Simulation summary

PBEsol run on TiN, vacancy-mediated vanadium diffusion on the Ti sublattice, path: the lowest for long-range travel (remark: a rival form or path lies close; not checked against measurements) finished: migration barrier at a hydrostatic volume change of -1.5% = 3.863 eV, migration barrier at a hydrostatic volume change of +1.5% = 3.502 eV, migration barrier at -2% biaxial strain in the (001) plane in the most favourable orientation = 3.848 eV, migration barrier at +2% biaxial strain in the (001) plane in the most favourable orientation = 3.080 eV, migration barrier at -1% strain under uniaxial stress along [100] in the most favourable orientation = 3.655 eV, migration barrier at +1% strain under uniaxial stress along [100] in the most favourable orientation = 3.552 eV
r²SCAN run on bixbyite Sc₂O₃, migration of the In_Sc–Vac_Sc pair, path: the lowest for long-range travel, charge -3 (remark: a rival form or path lies close; not checked against measurements) finished: migration barrier at a hydrostatic volume change of -1.5% = 2.426 eV, migration barrier at a hydrostatic volume change of +1.5% = 2.436 eV, migration barrier at -2% biaxial strain in the (001) plane in the most favourable orientation = 2.267 eV, migration barrier at +2% biaxial strain in the (001) plane in the most favourable orientation = 2.258 eV, migration barrier at -1% strain under uniaxial stress along [110] in the most favourable orientation = 2.382 eV, migration barrier at +1% strain under uniaxial stress along [110] in the most favourable orientation = 2.407 eV
RPBE run on Ni [Fm-3m], Sn migration by the vacancy mechanism, path: the lowest for long-range travel, on Ni's site, paired with a vacancy of Ni (remark: this method missed its lab check) finished: migration barrier at a hydrostatic volume change of -1.5% = 1.223 eV, migration barrier at a hydrostatic volume change of +1.5% = 1.155 eV, migration barrier at -2% biaxial strain in the (111) plane in the most favourable orientation = 1.244 eV, migration barrier at +2% biaxial strain in the (111) plane in the most favourable orientation = 1.134 eV, migration barrier at -1% strain under uniaxial stress along [100] in the most favourable orientation = 1.156 eV, migration barrier at +1% strain under uniaxial stress along [100] in the most favourable orientation = 1.130 eV